Relaxed structures from a DFT study of these cases:
- an O vacancy with 2 N in place of 2 O beside it near the interface of amorphous Al2O3 on amorphous SiO2
- an O vacancy near the interface of amorphous Al2O3 on amorphous SiO2

They can include metastable forms and reference structures, such as a clean host or a free molecule. Learned potentials proposed many of the starting structures, and made any amorphous part.

A periodic cell (Al52N2O145Si35, charge +4), relaxed in r2SCAN:
234
Lattice="11 0 0 0 11 0 0 0 24.3453" pbc="T T T"
Al 2.42 8.384 0.049
Al 5.364 1.035 0.127
Al 2.506 2.929 0.163
O 2.887 6.368 0.232
Si 7.109 7.432 0.253
O 1.049 1.967 0.367
Si 8.879 5.165 0.421
O 4.212 8.73 0.367
O 4.088 2.197 0.525
Al 5.996 4.843 0.609
O 2.378 10.294 0.575
Al 0.89 0.225 0.725
Al 10.531 2.835 0.828
O 9.447 1.567 1.182
O 7.648 4.363 1.18
O 6.065 6.568 1.213
Al 9.839 7.784 1.205
O 8.086 8.329 1.242
O 9.551 6.057 1.644
Al 3.837 10.051 1.593
O 5.145 0.233 1.743
O 1.878 8.014 1.709
O 2.635 3.723 1.804
Al 2.399 6.341 1.968
O 5.435 4.15 2.118
Al 4.179 2.976 2.193
O 10.917 3.57 2.4
O 0.622 10.902 2.48
Al 8.504 1.291 2.569
O 10.518 8.561 2.567
Al 7.404 9.123 2.809
O 7.498 10.866 2.788
Al 1.266 9.229 2.85
Al 7.115 4.134 3.022
Al 10.318 5.179 2.992
O 1.167 5.561 2.962
Al 5.44 6.804 2.952
O 5.802 8.493 2.987
O 7.098 2.301 3.135
Al 1.524 3.73 3.228
O 3.689 6.466 3.245
O 3.059 9.937 3.167
Al 5.932 0.893 3.263
O 4.417 2.035 3.662
O 8.763 4.415 3.723
Al 0.335 0.91 3.884
O 9.618 1.406 3.957
O 1.642 2.059 3.954
O 6.353 5.624 4.006
O 8.386 8.419 4.075
O 10.149 6.311 4.338
Al 10.193 8.051 4.292
O 2.769 4.13 4.49
O 0.964 8.594 4.495
Al 3.863 10.353 4.66
O 5.553 10.881 4.695
Al 3.06 5.809 4.841
Al 3.167 2.399 5.015
Al 9.405 2.467 5.356
O 10.851 3.454 5.417
Al 9.132 5.24 5.372
O 0.273 10.944 5.426
O 3.033 0.607 5.623
O 3.542 8.866 5.591
Al 6.227 5.971 5.826
Al 7.869 8.27 5.775
O 4.385 5.801 5.977
Al 1.858 8.404 5.951
O 8.371 3.71 6.097
O 8.025 6.441 6.086
O 6.108 7.771 6.116
O 9.835 8.426 6.148
O 7.965 10.099 6.11
Al 6.479 0.08 6.24
O 1.98 6.664 6.15
Al 9.694 10.513 6.326
Al 1.615 0.215 6.558
O 9.51 1.317 6.685
O 6.532 1.705 6.702
O 3.462 3.063 6.771
O 10.316 5.558 6.769
Al 4.727 8.557 6.829
Al 10.954 3.986 7.06
Al 7.128 3.205 7.193
O 6.079 4.634 7.153
O 5.606 10.001 7.27
Al 4.294 4.61 7.367
O 1.716 9.594 7.352
Al 9.818 7.048 7.53
O 1.249 1.52 7.67
O 1.452 4.359 7.854
Al 1.704 6.12 7.854
O 10.103 10.523 8.084
Al 10.51 1.327 8.268
Al 2.414 2.873 8.255
O 10.159 3.108 8.429
O 8.642 8.088 8.449
O 3.34 5.88 8.541
O 4.015 8.689 8.5
N 0.37 7.221 8.604
O 8.755 5.663 8.911
O 7.453 3.287 9.002
Al 2.507 9.434 8.977
Al 5.7 9.541 8.992
Al 8.896 9.702 9.01
O 4.255 3.684 9.104
O 7.332 10.293 9.338
Al 9.055 4.038 9.417
Al 7.742 6.959 9.466
O 5.116 0.076 9.701
O 6.212 7.869 9.681
Al 5.909 3.658 9.81
O 1.769 2.739 9.941
O 2.538 10.924 9.915
O 10.929 0.923 10.148
Al 3.856 5.341 10.175
Al 0.105 8.043 10.256
O 1.842 8.445 10.437
Al 6.719 0.563 10.495
O 5.656 5.281 10.498
O 9.91 9.579 10.521
Al 1.659 1.186 10.808
O 8.429 0.887 10.911
O 5.985 2.322 11
O 10.074 4.028 11.014
Si 9.831 0.157 11.117
O 3.947 6.908 11.129
Al 4.11 10.885 11.107
Al 0.98 3.689 11.234
O 7.829 6.749 11.22
Al 5.86 7.012 11.282
O 10.434 7.172 11.545
N 2.799 4.425 11.698
Si 2.952 8.091 11.654
O 3.796 9.383 11.861
O 3.129 1.052 12.041
O 7.631 3.877 12.039
O 5.852 10.944 11.957
O 1.5 5.218 12.14
O 0.854 2.243 12.283
Si 9.046 6.971 12.317
Si 9.168 4.12 12.448
Si 6.406 2.923 12.489
O 10.299 0.29 12.657
O 6.004 7.809 12.819
O 5.18 3.86 13.002
O 2.148 7.611 12.968
O 9.247 5.56 13.12
Si 3.597 4.038 13.279
O 8.582 8.163 13.284
Si 10.697 1.715 13.36
O 9.633 2.922 13.381
Si 6.111 0.266 13.523
O 6.834 1.749 13.5
Si 1.808 6.173 13.584
Si 3.244 1.116 13.702
Si 7.062 8.426 13.864
O 3.081 2.705 14.027
O 3.1 5.34 14.113
O 6.937 10.049 14.135
O 4.661 0.53 14.183
O 2.113 0.201 14.364
O 0.569 6.218 14.564
O 0.016 1.493 14.898
O 6.954 7.717 15.29
Si 1.094 0.502 15.604
Si 10.987 6.396 16.098
O 0.421 10.176 16.149
O 9.801 5.333 16.373
O 10.388 7.876 16.35
O 1.874 1.272 16.75
Si 6.862 7.81 16.893
O 1.235 6.15 17.069
Si 10.729 9.195 17.231
O 5.416 7.24 17.303
O 7.091 9.378 17.334
O 7.835 6.682 17.517
O 8.187 1.13 17.571
O 1.725 3.67 17.642
Si 8.854 5.453 17.704
O 8.195 3.961 17.908
O 3.17 8.197 17.931
O 9.479 9.905 17.939
Si 1.907 2.149 18.092
Si 8.009 10.537 18.063
Si 1.907 5.178 18.168
O 3.468 5.594 18.237
Si 4.226 7.027 18.332
Si 8.031 2.468 18.546
O 0.687 8.818 18.463
O 3.335 1.924 18.819
O 9.778 6.004 18.924
Si 2.191 8.915 18.99
O 0.77 1.639 19.157
O 6.549 2.219 19.192
O 2.629 10.442 19.153
O 1.164 5.281 19.611
O 7.375 10.73 19.56
O 9.087 2.4 19.801
Si 3.362 0.685 19.865
O 4.702 7.209 19.88
Si 6.362 0.881 20.117
O 4.87 0.294 20.171
Si 10.722 5.725 20.212
O 2.335 8.115 20.388
Si 0.832 1.322 20.76
O 9.822 4.658 21.022
O 2.406 1.098 21.138
Si 3.667 7.513 21.094
Si 9.63 3.092 21.171
O 10.936 0.076 21.26
O 10.998 6.826 21.337
O 0.118 2.543 21.548
O 6.627 1.345 21.623
O 3.348 6.206 21.963
O 4.291 8.645 22.064
O 9.917 8.954 22.11
O 8.6 2.807 22.384
Si 10.085 10.501 22.527
Si 0.014 7.84 22.576
O 8.65 0.202 22.721
Si 7.714 1.512 22.795
O 1.505 8.343 22.941
O 2.458 4.096 23.284
Si 3.422 5.373 23.335
Si 5.063 9.175 23.346
O 5.14 10.749 23.37
O 6.471 8.381 23.502
O 4.947 4.911 23.637
O 7.974 6.231 23.893
O 10.455 7.35 24.015
O 10.813 10.52 23.954
O 6.898 1.764 24.161
O 9.978 4.18 24.205

A periodic cell (Al52N2O145Si35, charge +2), relaxed in r2SCAN:
234
Lattice="11 0 0 0 11 0 0 0 24.3453" pbc="T T T"
Al 2.126 8.851 0.019
Al 5.428 1.048 0.107
Al 2.444 2.812 0.114
O 0.89 1.994 0.267
Si 6.997 7.432 0.319
O 3.946 8.921 0.284
O 3.002 6.057 0.41
O 4.08 2.143 0.465
Si 8.773 5.189 0.491
Al 5.88 4.817 0.637
O 2.138 10.557 0.649
Al 0.448 0.353 0.853
Al 10.455 2.876 0.866
O 7.539 4.377 1.223
O 5.941 6.542 1.238
Al 9.779 7.755 1.199
O 9.626 1.391 1.28
O 8.018 8.313 1.279
O 1.75 8.069 1.583
Al 3.668 10.24 1.556
O 5.12 0.234 1.728
O 9.454 6.058 1.721
O 2.504 3.432 1.815
Al 2.317 6.415 1.953
O 5.31 4.08 2.114
Al 4.105 2.855 2.176
O 10.795 3.555 2.467
Al 8.484 1.256 2.598
O 10.434 8.48 2.604
O 0.457 10.857 2.59
Al 1.152 9.2 2.848
O 7.491 10.819 2.845
O 1.12 5.53 2.915
Al 7.39 9.067 2.881
O 7.035 2.262 3.029
Al 7.016 4.104 3.047
Al 5.332 6.764 2.976
Al 10.225 5.164 3.072
O 5.811 8.406 3.058
O 2.954 9.908 3.127
Al 1.443 3.684 3.206
Al 5.892 0.846 3.3
O 3.574 6.504 3.284
O 4.324 1.93 3.671
O 8.637 4.434 3.778
Al 0.184 0.855 3.989
O 9.514 1.45 4.043
O 6.174 5.538 4.002
O 1.448 2.047 4.091
O 8.366 8.348 4.152
Al 10.146 7.956 4.346
O 2.722 4.041 4.449
O 10.173 6.214 4.502
O 0.913 8.523 4.479
Al 3.767 10.238 4.639
O 5.455 10.676 4.596
Al 3.007 5.71 4.828
Al 3.052 2.307 5.011
Al 9.317 2.37 5.532
Al 9.075 5.137 5.493
O 0.097 10.849 5.471
O 2.919 0.504 5.6
O 10.611 3.586 5.642
O 3.529 8.758 5.576
Al 6.1 5.861 5.841
Al 7.744 8.095 5.82
Al 1.856 8.293 5.892
O 6.517 1.588 6.025
O 4.302 5.617 5.992
O 7.837 6.304 5.951
O 1.901 6.546 6.092
Al 6.388 10.904 6.109
O 8.274 3.609 6.221
O 7.842 9.9 6.184
O 5.989 7.674 6.309
O 9.798 8.357 6.271
Al 1.497 0.08 6.542
Al 9.576 10.318 6.488
O 9.384 1.137 6.801
O 3.318 2.973 6.837
Al 6.924 2.889 7.031
Al 4.601 8.517 6.977
O 6.026 4.428 7.131
O 9.947 5.641 7.184
O 1.535 9.456 7.21
Al 10.62 4.064 7.319
O 5.397 10.069 7.297
Al 4.252 4.467 7.435
O 1.084 1.367 7.669
Al 10.057 7.295 7.746
Al 1.747 6.044 7.811
O 1.245 4.34 7.887
Al 2.094 2.786 8.124
Al 10.369 1.132 8.344
O 10.015 10.282 8.256
O 3.664 8.459 8.437
O 3.319 5.754 8.492
O 10.068 2.932 8.564
O 6.963 2.491 8.739
N 0.694 7.278 8.709
O 8.652 7.791 8.79
Al 2.047 8.951 8.899
Al 5.922 9.971 8.969
O 7.467 10.777 9.042
O 4.524 3.788 9.169
Al 8.753 9.588 9.341
Al 6.32 3.989 9.505
O 8.078 4.811 9.557
O 5.904 5.758 9.721
Al 7.488 6.601 9.657
O 2.254 10.649 9.739
O 5.112 0.335 9.762
O 6.279 8.456 9.785
O 1.833 2.692 9.888
Al 9.1 3.442 9.92
Al 4.173 5.464 10.032
Al 6.791 1.218 10.149
O 10.861 0.904 10.213
O 8.596 1.818 10.57
Al 0.595 7.106 10.568
Al 1.547 1.12 10.7
O 1.989 8.195 10.681
Al 3.785 10.735 10.653
O 9.178 10.105 10.947
O 6.176 2.878 11.033
O 10.316 4.126 11.128
Si 9.545 0.62 11.207
Al 1.289 3.859 11.217
O 10.152 7.669 11.234
N 3.178 4.378 11.338
O 4.299 6.875 11.284
O 7.603 7.06 11.393
Al 5.886 7.968 11.437
O 4.176 9.295 11.545
O 6.825 0.293 11.717
Si 3.217 8.024 11.727
O 2.967 0.786 11.816
O 1.172 5.772 11.843
O 1.024 2.387 12.258
O 7.979 4.07 12.332
Si 8.973 7.367 12.273
Si 6.582 3.311 12.551
Si 9.496 4.487 12.583
O 9.918 0.989 12.733
Si 3.828 4.069 12.963
O 5.417 4.352 13.041
O 9.46 6.005 13.018
O 2.508 7.658 13.131
O 6.064 8.414 13.076
Si 6.474 0.514 13.253
Si 3.45 1.006 13.391
Si 10.872 2.111 13.418
Si 1.771 6.235 13.393
O 8.676 8.463 13.39
O 4.875 0.327 13.525
O 6.77 2.098 13.586
O 3.528 2.612 13.575
O 10.198 3.558 13.677
O 2.891 5.119 13.765
Si 7.236 8.863 14.065
O 2.414 0.246 14.347
O 7.229 10.488 14.25
O 0.673 6.331 14.531
O 0.334 1.621 14.852
O 7.1 8.06 15.441
Si 1.343 0.556 15.535
O 0.552 10.262 16.029
Si 0.094 6.44 16.067
O 9.842 5.445 16.327
O 10.579 7.942 16.352
O 2.103 1.233 16.755
O 1.298 6.034 17.042
Si 6.929 7.913 17.033
Si 10.859 9.319 17.154
O 5.505 7.234 17.382
O 8.248 1.203 17.561
O 7.941 6.773 17.567
O 7.097 9.445 17.598
Si 8.942 5.52 17.696
O 1.696 3.559 17.754
O 9.556 9.995 17.8
O 8.281 4.025 17.88
O 3.161 8.032 17.895
Si 1.986 2.034 18.142
Si 8.11 10.632 18.118
Si 1.961 5.093 18.174
O 3.543 5.465 18.178
Si 4.262 6.922 18.336
O 0.797 9.031 18.425
Si 8.113 2.54 18.537
O 3.394 1.905 18.926
O 9.89 5.984 18.928
Si 2.297 8.887 18.949
O 0.866 1.337 19.123
O 2.977 10.329 19.069
O 6.632 2.316 19.191
O 1.261 5.285 19.629
O 7.588 10.895 19.653
O 9.191 2.423 19.768
Si 3.506 0.601 19.89
O 4.647 7.089 19.913
O 5.036 0.347 20.222
Si 6.496 1.006 20.16
Si 10.798 5.673 20.232
O 2.325 8.104 20.363
Si 0.906 1.155 20.759
O 2.467 0.846 21.143
O 9.911 4.602 21.051
Si 3.624 7.486 21.12
Si 9.804 3.021 21.153
O 10.921 0.044 21.391
O 0.338 2.53 21.377
O 0.048 6.772 21.358
O 6.717 1.521 21.655
O 4.286 8.687 21.988
O 3.304 6.245 22.083
O 9.85 8.855 22.094
O 8.918 2.591 22.437
Si 10.97 7.781 22.59
Si 10.015 10.379 22.574
O 8.559 0.043 22.757
Si 7.812 1.47 22.821
O 1.443 8.378 22.898
O 2.5 3.989 23.235
Si 4.948 9.226 23.326
O 5.143 10.794 23.324
Si 3.441 5.287 23.381
O 5.001 4.832 23.544
O 6.305 8.385 23.615
O 7.895 6.264 23.95
O 10.435 7.277 24.038
O 10.697 10.324 24.04
O 7.003 1.728 24.202
O 9.848 4.193 24.271

A periodic cell (Al52N2O145Si35), relaxed in r2SCAN:
234
Lattice="11 0 0 0 11 0 0 0 24.3453" pbc="T T T"
Al 2.138 8.855 0.032
Al 5.438 1.042 0.126
Al 2.456 2.816 0.114
O 0.902 1.996 0.267
Si 7.012 7.429 0.328
O 3.96 8.917 0.295
O 3.003 6.072 0.401
O 4.087 2.137 0.469
Si 8.784 5.185 0.495
Al 5.887 4.813 0.637
O 2.164 10.563 0.652
Al 0.47 0.355 0.86
Al 10.465 2.873 0.876
O 7.547 4.373 1.214
O 5.95 6.537 1.23
Al 9.791 7.744 1.222
O 9.632 1.388 1.278
O 8.032 8.31 1.286
O 1.756 8.074 1.588
Al 3.685 10.232 1.576
O 5.134 0.231 1.741
O 9.462 6.048 1.727
O 2.516 3.44 1.805
Al 2.318 6.413 1.952
O 5.32 4.069 2.104
Al 4.109 2.855 2.187
O 10.805 3.546 2.468
Al 8.5 1.254 2.61
O 10.443 8.473 2.623
O 0.472 10.848 2.59
O 1.123 5.53 2.904
Al 7.398 9.064 2.897
Al 1.159 9.189 2.871
O 7.506 10.815 2.854
O 7.045 2.259 3.015
Al 5.33 6.77 2.971
O 5.811 8.413 3.023
Al 7.032 4.105 3.054
Al 10.222 5.146 3.09
O 2.963 9.897 3.138
Al 1.452 3.69 3.202
Al 5.905 0.851 3.329
O 3.575 6.511 3.276
O 4.339 1.929 3.675
O 8.642 4.415 3.781
Al 0.21 0.847 3.997
O 9.538 1.438 4.043
O 6.177 5.546 3.971
O 1.475 2.041 4.063
O 8.373 8.331 4.155
O 2.744 4.049 4.421
Al 10.157 7.932 4.371
O 10.187 6.196 4.51
O 0.928 8.5 4.491
O 5.463 10.657 4.599
Al 3.774 10.221 4.657
Al 2.999 5.719 4.836
Al 3.056 2.312 5.019
Al 9.352 2.351 5.543
Al 9.085 5.122 5.503
O 0.124 10.828 5.464
O 2.924 0.49 5.592
O 10.657 3.553 5.627
O 3.527 8.739 5.579
Al 6.105 5.853 5.809
Al 7.765 8.076 5.836
O 7.845 6.29 5.937
Al 1.855 8.276 5.923
O 6.584 1.563 5.965
O 4.297 5.669 5.986
O 1.89 6.532 6.108
Al 6.411 10.884 6.116
O 8.325 3.586 6.238
O 7.864 9.883 6.18
O 6.005 7.675 6.285
O 9.812 8.33 6.276
Al 9.596 10.297 6.502
Al 1.515 0.065 6.557
O 9.42 1.109 6.798
O 3.319 2.965 6.776
Al 6.936 2.876 6.996
O 6.034 4.401 6.973
Al 4.608 8.49 6.978
O 9.962 5.612 7.173
O 1.53 9.442 7.229
Al 10.652 4.037 7.31
O 5.401 10.053 7.284
Al 4.285 4.465 7.413
O 1.111 1.358 7.662
Al 1.773 6.021 7.844
Al 10.066 7.256 7.769
O 1.275 4.317 7.864
Al 2.155 2.78 8.136
O 10.01 10.256 8.265
Al 10.397 1.119 8.354
O 3.665 8.466 8.427
O 10.076 2.913 8.549
O 3.337 5.728 8.514
O 6.953 2.45 8.695
N 0.694 7.244 8.732
O 8.629 7.753 8.768
Al 2.049 8.926 8.933
O 4.544 3.718 9.03
Al 5.892 9.939 8.975
O 7.444 10.74 9.027
Al 8.733 9.553 9.34
Al 6.28 3.921 9.491
O 8.059 4.774 9.502
Al 7.452 6.536 9.647
O 5.872 5.678 9.746
O 5.091 0.312 9.755
O 6.269 8.418 9.767
O 2.242 10.631 9.762
O 1.802 2.662 9.861
Al 9.108 3.435 9.904
Al 6.777 1.2 10.131
Al 4.125 5.283 10.093
O 10.852 0.874 10.208
O 8.585 1.8 10.537
Al 0.594 7.062 10.617
Al 1.536 1.127 10.705
O 1.989 8.163 10.693
Al 3.772 10.736 10.681
O 9.151 10.092 10.939
O 6.172 2.858 11.021
O 10.271 4.127 11.116
Si 9.527 0.607 11.188
Al 1.469 3.851 11.245
O 10.118 7.663 11.195
O 4.325 6.872 11.279
N 3.226 4.321 11.406
O 7.588 7.025 11.375
Al 5.866 7.91 11.417
O 4.154 9.293 11.555
O 6.803 0.279 11.7
Si 3.231 7.989 11.733
O 2.961 0.808 11.825
O 1.091 5.792 11.913
O 1.003 2.372 12.241
Si 8.96 7.347 12.248
O 7.941 4.085 12.331
Si 6.538 3.328 12.548
Si 9.472 4.483 12.551
O 9.892 0.982 12.716
Si 3.765 4.12 12.964
O 9.433 6 13.019
O 5.392 4.339 13.093
O 2.526 7.64 13.143
O 6.062 8.398 13.051
Si 6.454 0.522 13.232
Si 3.442 1.063 13.4
Si 10.845 2.115 13.386
Si 1.776 6.214 13.417
O 8.668 8.457 13.363
O 4.86 0.35 13.527
O 6.776 2.094 13.564
O 3.495 2.642 13.656
O 10.16 3.55 13.663
O 2.853 5.117 13.918
Si 7.229 8.865 14.027
O 7.211 10.486 14.229
O 2.415 0.256 14.352
O 0.651 6.406 14.546
O 0.295 1.609 14.828
O 7.099 8.077 15.424
Si 1.33 0.576 15.51
O 0.56 10.278 16.045
Si 0.079 6.485 16.061
O 9.838 5.476 16.347
O 10.533 7.975 16.384
O 2.063 1.272 16.744
Si 6.922 7.942 17.008
O 1.27 6.097 17.069
Si 10.849 9.35 17.166
O 5.494 7.275 17.374
O 8.231 1.242 17.559
O 7.922 6.803 17.573
O 7.099 9.476 17.577
O 1.683 3.605 17.747
Si 8.936 5.562 17.706
O 9.557 10.049 17.817
O 8.276 4.065 17.902
O 3.159 8.086 17.902
Si 1.966 2.075 18.123
Si 8.1 10.668 18.105
Si 1.939 5.138 18.173
O 3.522 5.512 18.188
Si 4.252 6.966 18.329
O 0.78 9.05 18.444
Si 8.103 2.574 18.542
O 3.382 1.938 18.898
O 9.869 6.038 18.948
Si 2.282 8.917 18.962
O 0.857 1.389 19.124
O 2.943 10.366 19.096
O 6.623 2.354 19.201
O 1.236 5.302 19.634
O 7.566 10.921 19.639
O 9.182 2.441 19.77
Si 3.489 0.65 19.882
O 4.65 7.122 19.908
O 5.019 0.39 20.207
Si 6.485 1.037 20.157
Si 10.78 5.701 20.244
O 2.326 8.121 20.37
Si 0.899 1.209 20.76
O 9.871 4.632 21.046
O 2.467 0.923 21.141
Si 3.626 7.499 21.122
Si 9.785 3.051 21.155
O 10.939 0.077 21.385
O 0.324 2.579 21.378
O 0.053 6.775 21.387
O 6.711 1.519 21.659
O 4.295 8.69 21.998
O 3.317 6.246 22.073
O 9.872 8.876 22.093
O 8.899 2.616 22.436
Si 10.979 7.802 22.609
Si 10.037 10.399 22.566
O 8.578 0.061 22.746
Si 7.812 1.477 22.819
O 1.46 8.389 22.906
O 2.517 3.988 23.23
Si 4.96 9.223 23.34
O 5.16 10.79 23.335
Si 3.447 5.292 23.381
O 5.01 4.841 23.542
O 6.319 8.381 23.618
O 7.915 6.267 23.952
O 10.725 10.348 24.027
O 10.453 7.296 24.057
O 7.007 1.726 24.201
O 9.86 4.189 24.273

A periodic cell (Al52N2O145Si35, charge -1, net moment 1 μB), relaxed in r2SCAN:
234
Lattice="11 0 0 0 11 0 0 0 24.3453" pbc="T T T"
Al 5.402 1.066 0.095
Al 2.44 2.865 0.056
O 0.885 2.042 0.201
O 3.941 8.944 0.229
Si 6.987 7.494 0.273
O 4.084 2.201 0.418
O 2.968 6.138 0.352
Si 8.754 5.246 0.454
Al 5.862 4.89 0.621
O 2.168 10.607 0.579
Al 0.475 0.392 0.789
Al 10.434 2.919 0.802
O 9.593 1.437 1.201
O 7.519 4.421 1.161
O 5.934 6.612 1.196
Al 9.744 7.812 1.222
O 7.988 8.39 1.227
Al 3.67 10.238 1.539
O 1.742 8.139 1.556
O 5.104 0.248 1.685
O 2.501 3.535 1.711
O 9.41 6.114 1.685
Al 2.3 6.474 1.921
Al 4.082 2.948 2.135
O 5.306 4.15 2.089
O 10.782 3.606 2.38
O 0.468 10.894 2.511
Al 8.477 1.312 2.554
O 10.401 8.571 2.597
O 1.083 5.587 2.815
O 7.458 10.884 2.784
Al 5.305 6.861 2.947
O 5.693 8.54 2.921
Al 7.315 9.136 2.851
Al 1.14 9.236 2.856
O 7.028 2.319 3.027
Al 7.031 4.181 3.035
Al 10.212 5.215 3.028
Al 1.429 3.755 3.118
O 2.95 9.951 3.097
O 3.557 6.563 3.239
Al 5.873 0.895 3.254
O 4.335 1.976 3.575
O 8.652 4.483 3.717
Al 0.23 0.909 3.916
O 1.513 2.079 3.894
O 6.208 5.659 3.93
O 9.544 1.487 3.955
O 8.245 8.354 4.074
O 2.74 4.116 4.302
Al 10.099 8.038 4.346
O 10.165 6.291 4.418
O 0.932 8.514 4.446
Al 3.767 10.259 4.62
O 5.451 10.816 4.64
Al 3.005 5.758 4.823
Al 3.051 2.346 4.9
Al 9.416 2.44 5.441
O 0.15 10.935 5.391
O 2.901 0.525 5.512
O 10.787 3.537 5.469
Al 9.12 5.231 5.462
O 3.486 8.773 5.513
Al 6.158 5.957 5.782
Al 7.842 8.206 5.846
O 4.333 5.708 5.934
Al 1.798 8.287 5.922
O 7.902 6.39 5.968
O 8.336 3.649 6.075
O 1.95 6.549 6.135
O 9.731 8.571 6.051
O 7.781 10.032 6.198
Al 6.303 10.98 6.235
O 6.011 7.739 6.255
Al 9.582 10.391 6.407
Al 1.515 0.104 6.518
O 6.43 1.633 6.527
O 3.409 2.984 6.542
O 9.441 1.231 6.708
Al 4.523 8.426 6.905
O 6.104 4.543 6.954
O 10.159 5.572 6.981
Al 7.071 3.089 7.11
Al 10.983 4.048 7.124
O 1.473 9.481 7.201
Al 4.372 4.417 7.288
O 5.286 9.993 7.334
O 1.224 1.438 7.615
O 1.569 4.303 7.761
Al 1.974 6.055 7.931
Al 2.529 2.757 8.127
Al 9.856 6.758 8.242
O 3.42 8.19 8.239
O 10.047 10.444 8.162
Al 10.472 1.279 8.253
O 10.152 3.084 8.389
O 3.583 5.596 8.592
O 4.466 3.218 8.713
O 8.563 7.98 8.657
N 0.66 7.152 8.775
O 7.419 3.104 8.889
Al 1.879 8.801 8.901
Al 5.882 9.77 8.957
O 8.665 5.61 9.126
Al 8.914 9.623 9.23
O 7.405 10.573 9.192
Al 8.97 3.883 9.433
Al 7.331 6.723 9.612
Al 5.879 3.473 9.705
O 6.053 8.181 9.719
O 2.044 2.566 9.816
O 2.161 10.454 9.798
O 5.085 0.037 9.906
O 6.004 5.267 9.915
O 10.835 1.021 10.101
Al 4.24 5.467 10.268
Al 6.79 0.653 10.578
Al 1.516 1.149 10.68
Al 0.681 6.691 10.654
Al 3.658 10.54 10.728
O 8.381 1.4 10.85
O 2.055 7.895 10.752
O 9.441 9.943 10.854
Al 1.701 3.937 11.038
O 9.809 4.067 10.957
O 5.962 2.339 11.128
Si 9.657 0.49 11.161
O 7.575 7.188 11.337
O 10.218 7.4 11.256
N 3.48 4.252 11.435
O 4.452 6.842 11.408
Al 5.891 8.066 11.572
O 4.136 9.178 11.713
O 2.876 0.64 11.867
Si 3.229 7.838 11.857
O 6.62 10.553 11.961
O 1.019 2.522 12.078
O 1.108 5.558 12.133
Si 8.977 7.236 12.238
O 7.63 3.94 12.284
Si 9.184 4.322 12.414
O 10.264 0.763 12.646
Si 6.452 2.942 12.621
O 9.181 5.816 12.996
Si 3.75 3.912 13.056
Si 10.915 2.135 13.236
O 5.351 3.864 13.349
O 2.567 7.449 13.27
O 6.06 8.125 13.296
Si 6.362 0.132 13.444
O 8.703 8.338 13.395
Si 3.324 0.87 13.45
O 6.886 1.676 13.525
O 9.915 3.362 13.483
Si 1.789 6.029 13.562
O 4.76 0.215 13.713
O 3.284 2.448 13.673
O 2.894 4.937 14.021
Si 7.297 8.595 14.187
O 2.279 0.05 14.374
O 7.124 10.198 14.519
O 0.426 1.791 14.725
O 0.669 6.272 14.691
Si 1.216 0.6 15.467
O 7.339 7.798 15.584
O 0.238 10.451 16.023
Si 0.057 6.461 16.17
O 9.77 5.512 16.448
O 10.581 7.989 16.413
O 2.034 1.201 16.709
Si 6.942 7.808 17.134
O 1.193 6.065 17.24
Si 10.787 9.399 17.167
O 5.478 7.15 17.348
O 8.225 1.142 17.631
O 7.036 9.374 17.644
O 1.641 3.54 17.755
Si 8.931 5.497 17.842
O 3.134 7.988 17.818
O 7.878 6.716 17.877
O 8.307 3.978 17.964
O 9.483 9.908 17.96
Si 1.928 2 18.09
O 3.494 5.428 18.228
Si 8.035 10.571 18.186
Si 1.911 5.05 18.255
Si 4.224 6.887 18.304
O 0.863 9.217 18.346
Si 8.107 2.491 18.595
O 3.328 1.878 18.899
Si 2.334 8.907 18.864
O 3.153 10.277 18.996
O 0.808 1.281 19.054
O 9.914 5.916 19.058
O 6.606 2.313 19.212
O 1.264 5.15 19.748
O 7.474 10.859 19.702
O 9.155 2.36 19.85
Si 3.482 0.581 19.864
O 4.623 7.13 19.869
Si 6.464 1.04 20.223
O 2.295 8.126 20.286
O 4.981 0.466 20.35
Si 10.814 5.581 20.357
Si 0.84 1.092 20.685
O 2.381 0.716 21.07
Si 3.595 7.535 21.075
Si 9.825 2.943 21.219
O 9.885 4.529 21.162
O 10.78 0.042 21.282
O 0.383 2.498 21.321
O 0.088 6.683 21.468
O 6.782 1.595 21.681
O 4.262 8.748 21.922
O 3.3 6.293 22.035
O 9.864 8.814 22.057
O 9.046 2.43 22.541
Si 9.971 10.347 22.52
Si 10.991 7.786 22.62
O 8.475 10.921 22.746
Si 7.835 1.398 22.874
O 1.463 8.414 22.857
O 2.507 4.036 23.168
Si 3.425 5.346 23.35
Si 4.93 9.266 23.275
O 5.135 10.833 23.275
O 4.989 4.902 23.52
O 6.286 8.414 23.537
O 7.895 6.332 23.902
O 10.724 10.393 23.943
O 10.472 7.357 24.085
O 7.011 1.682 24.232
O 9.826 4.256 24.214
Al 2.119 8.892 24.337
